DFT results

Compound & Symmetry & System & Theory & Result \\
\hline
γ′-NbCo3 & - & - & r2SCAN+SOC & DOS near EF (about ±0.2 eV) 0.757 states/eV per atom \\
YSc2Pd3 & P4/mmm & - & PBEsol & DOS near EF (about ±0.2 eV) 0.655 states/eV per atom; G_Hill 38.20 GPa; VRH-averaged elastic modulus E 103.1 GPa; c11 155.7 GPa; c12 86.95 GPa; c13 93.42 GPa \\
MgLaPt2P2 & P-3m1 & - & N12 & DOS near EF (about ±0.2 eV) 0.318 states/eV per atom; G_Hill 31.90 GPa; VRH-averaged elastic modulus E 86.88 GPa; c11 246.2 GPa; c12 141.9 GPa; c13 78.20 GPa \\
ZrGe & Cmcm & +1.5% biaxial strain in the (001) plane & OFR2 & DOS near EF (about ±0.2 eV) 0.357 states/eV per atom; average electron speed at the Fermi level 4.195 10⁵ m/s; strain energy per atom 4.795 meV atom⁻¹; average in-plane stress (tensile positive) 3.176 GPa \\
Ir3PtAl4 & Pmmm & - & LDA (VWN) & DOS near EF (about ±0.2 eV) 0.216 states/eV per atom \\
LuCo2BGe & I4mm & - & LDA & DOS near EF (about ±0.2 eV) 0.409 states/eV per atom \\
rock-salt SnP & Fm-3m & - & PBEsol & DOS near EF (about ±0.2 eV) 0.312 states/eV per atom; average electron speed at the Fermi level 14.22 10⁵ m/s \\
Au5Se & P-62m & - & vdW-DF2 & DOS near EF (about ±0.2 eV) 0.220 states/eV per atom \\
Ti2Pd & P4/nmm & - & vdW-DF-cx & DOS near EF (about ±0.2 eV) 1.393 states/eV per atom \\
Mg2GaSi & Amm2 & -2.25% uniaxial strain along [100], other dimensions held & r2SCAN+SOC & DOS near EF (about ±0.2 eV) 0.163 states/eV per atom; average electron speed at the Fermi level 10.07 10⁵ m/s; strain energy per atom 4.442 meV atom⁻¹; longitudinal stress in uniaxial tension (+) or compression (−) -3.422 GPa \\
epsilon-Ti2N & P42/mnm & - & vdW-DF-cx & DOS near EF (about ±0.2 eV) 0.481 states/eV per atom \\
Ta2WMoC4 & Pmm2 & on the lattice of Ta2WMoN4 & r2SCAN & DOS near EF (about ±0.2 eV) 0.498 states/eV per atom \\
IrRu & R-3m & - & PBEsol & DOS near EF (about ±0.2 eV) 0.890 states/eV per atom; average electron speed at the Fermi level 7.092 10⁵ m/s; orientationally averaged unscreened plasma frequency 9.944 eV; unscreened plasma energy in the basal plane 10.12 eV; intraband plasma energy for polarisation parallel to the c axis 9.584 eV; mean ρ0 × λ over crystal directions 4.013 10⁻¹⁶ Ω m² \\
Sn2CSi & C2 & - & MS0 & DOS near EF (about ±0.2 eV) 0.243 states/eV per atom \\
ordered Al0.8Ga0.2 & I4/m & on the lattice of Al4Si & r2SCAN & DOS near EF (about ±0.2 eV) 0.338 states/eV per atom \\
HfTiZnIn & P4mm & - & LDA & DOS near EF (about ±0.2 eV) 0.885 states/eV per atom; average electron speed at the Fermi level 2.754 10⁵ m/s \\
Pt3Zn & I4/mmm & - & WC & DOS near EF (about ±0.2 eV) 1.160 states/eV per atom; average electron speed at the Fermi level 2.553 10⁵ m/s \\
BaAuInGa2 & Imm2 & on the lattice of BaZnInGa2 & r2SCAN-L & DOS near EF (about ±0.2 eV) 0.389 states/eV per atom \\
Ta2GaB & R3m & - & PBEsol & DOS near EF (about ±0.2 eV) 0.310 states/eV per atom; average electron speed at the Fermi level 4.997 10⁵ m/s \\
Nb4AuZnC2 & P-6m2 & on the lattice of Nb4AuAlC2 & LDA & DOS near EF (about ±0.2 eV) 0.517 states/eV per atom \\
C49 HfGe2 & - & - & vdW-DF3-opt1 & DOS near EF (about ±0.2 eV) 0.260 states/eV per atom \\
Ti4TaV3Mn2 & Amm2 & +2% uniaxial strain along [100] & BEEF-vdW & DOS near EF (about ±0.2 eV) 1.552 states/eV per atom; strain energy per atom 2.646 meV atom⁻¹; longitudinal stress in uniaxial tension (+) or compression (−) 3.016 GPa \\
BaCoNiP2 & I-4m2 & - & vdW-DF2 & DOS near EF (about ±0.2 eV) 0.951 states/eV per atom; near-EF spin polarization -15.55 %; maximum local spin moment 0.611 μ_B \\
Mo5NbRh2 & P-4m2 & on the lattice of Ta5NbRh2 & PBEsol & DOS near EF (about ±0.2 eV) 1.380 states/eV per atom \\
FeCu4S4 & I-42m & +3% uniaxial strain along [001], other dimensions held & r2SCAN & DOS near EF (about ±0.2 eV) 0.347 states/eV per atom; near-EF spin polarization 87.61 %; maximum local spin moment 3.310 μ_B; strain energy per atom 5.259 meV atom⁻¹; longitudinal stress in uniaxial tension (+) or compression (−) 3.252 GPa \\
AlB2-type ZrB2 & P6/mmm & -2.4% uniaxial strain along [1-100] & LDA & DOS near EF (about ±0.2 eV) 0.093 states/eV per atom; strain energy per atom 10.61 meV atom⁻¹; longitudinal stress in uniaxial tension (+) or compression (−) -14.48 GPa \\
LaPdMgGa2 & F222 & - & r2SCAN+SOC & DOS near EF (about ±0.2 eV) 0.696 states/eV per atom \\
LaRhAl5 & P4/mmm & - & SCAN+rVV10 & DOS near EF (about ±0.2 eV) 0.238 states/eV per atom \\
Ba2Ag & I4/mcm & on the lattice of Ca2Ag & vdW-DF3-opt1 & DOS near EF (about ±0.2 eV) 1.171 states/eV per atom \\
ZrTe2 & R-3m & +2.4% uniaxial strain along [11-20] & r2SCAN+D3(BJ) & DOS near EF (about ±0.2 eV) 0.184 states/eV per atom; average electron speed at the Fermi level 4.073 10⁵ m/s; strain energy per atom 3.876 meV atom⁻¹; longitudinal stress in uniaxial tension (+) or compression (−) 1.588 GPa \\
Ti5TaSb2 & P-4m2 & - & WC & DOS near EF (about ±0.2 eV) 1.557 states/eV per atom \\
NaRhF6 & R-3 & - & BLYP & DOS near EF (about ±0.2 eV) 0.894 states/eV per atom; near-EF spin polarization -99.99 %; maximum local spin moment 1.113 μ_B \\